Relaxed structures from a DFT study of gaseous MgCp2(NH3); name: amminebis(cyclopentadienyl)magnesium

They can include metastable forms and fragments. An ion may have rearranged or come apart. Learned potentials proposed many of the starting structures.

The neutral form of MgCp2(NH3) (10 C, 13 H, 1 Mg and 1 N atoms, singlet), relaxed in ωB97X-D3(BJ):
25
pbc="F F F"
Mg 0.022 -0.07 -0.043
C 0.892 1.862 -1.287
C 2.063 1.193 -0.853
C 2.057 1.162 0.563
C 0.896 1.851 1.01
C 0.176 2.283 -0.132
H 0.613 2.069 -2.322
H 2.837 0.775 -1.499
H 2.832 0.735 1.203
H 0.611 2.02 2.049
H -0.76 2.843 -0.127
C -1.873 -1.622 -0.285
C -2.367 -0.316 -0.027
C -1.95 0.059 1.276
C -1.177 -1.002 1.813
C -1.139 -2.046 0.851
H -2.051 -2.202 -1.193
H -2.987 0.28 -0.698
H -2.17 1.005 1.771
H -0.723 -1.026 2.805
H -0.645 -3.012 0.979
N 1.069 -1.539 -1.304
H 2.008 -1.692 -0.948
H 0.595 -2.434 -1.355
H 1.172 -1.175 -2.247

The cation of MgCp2(NH3) (10 C, 13 H, 1 Mg and 1 N atoms, charge +1, doublet), relaxed in ωB97X-D3(BJ):
25
pbc="F F F"
Mg 0.282 -0.104 -0.147
C 2.155 1.217 -0.637
C 1.934 1.249 0.766
C 0.671 1.865 0.993
C 0.106 2.193 -0.277
C 1.022 1.781 -1.284
H 3.056 0.849 -1.133
H 2.635 0.926 1.536
H 0.244 2.102 1.968
H -0.83 2.726 -0.445
H 0.904 1.938 -2.357
C -1.261 -1.924 0.922
C -1.881 -1.595 -0.382
C -2.308 -0.284 -0.343
C -2.017 0.226 0.977
C -1.326 -0.806 1.726
H -0.862 -2.9 1.204
H -2.012 -2.293 -1.212
H -2.83 0.26 -1.131
H -2.32 1.198 1.366
H -0.989 -0.719 2.759
N 1.241 -1.776 -1.08
H 2.141 -1.923 -0.626
H 0.784 -2.684 -1.119
H 1.462 -1.52 -2.042

The neutral form of MgCp(NH3) (5 C, 8 H, 1 Mg and 1 N atoms, doublet), relaxed in ωB97X-D3(BJ):
15
pbc="F F F"
Mg -0.866 -0.826 -0.415
C -1.195 1.53 -0.643
C -0.871 1.282 0.719
C 0.465 0.805 0.77
C 0.96 0.737 -0.557
C -0.068 1.185 -1.431
H -2.146 1.912 -1.016
H -1.52 1.469 1.576
H 1.019 0.554 1.677
H 1.965 0.434 -0.857
H 0.006 1.274 -2.516
N 0.407 -2.398 0.552
H 1.38 -2.311 0.268
H 0.377 -2.316 1.566
H 0.086 -3.331 0.307

The cation of MgCp(NH3) (5 C, 8 H, 1 Mg and 1 N atoms, charge +1, singlet), relaxed in ωB97X-D3(BJ):
15
pbc="F F F"
Mg 0.47 0.375 -0.208
C -1.74 0.098 0.046
C -1.125 0.055 1.334
C -0.236 -1.061 1.362
C -0.301 -1.709 0.091
C -1.231 -0.993 -0.722
H -2.508 0.803 -0.275
H -1.345 0.72 2.171
H 0.344 -1.397 2.223
H 0.219 -2.627 -0.187
H -1.544 -1.268 -1.731
N 2.025 1.579 -0.922
H 2.152 2.438 -0.385
H 2.932 1.11 -0.907
H 1.887 1.878 -1.889

The anion of MgCp(NH3) (5 C, 8 H, 1 Mg and 1 N atoms, charge -1, singlet), relaxed in ωB97X-D3(BJ):
15
pbc="F F F"
Mg -0.173 0.285 -3.246
C -0.185 -1.13 -0.746
C 1.051 -0.428 -0.741
C 0.769 0.958 -0.606
C -0.641 1.114 -0.524
C -1.232 -0.177 -0.613
H -0.31 -2.212 -0.839
H 2.044 -0.877 -0.827
H 1.508 1.763 -0.572
H -1.179 2.06 -0.421
H -2.302 -0.397 -0.586
N 0.017 -0.192 2.708
H -0.453 0.2 1.891
H 0.136 -1.17 2.461
H 0.952 0.202 2.662
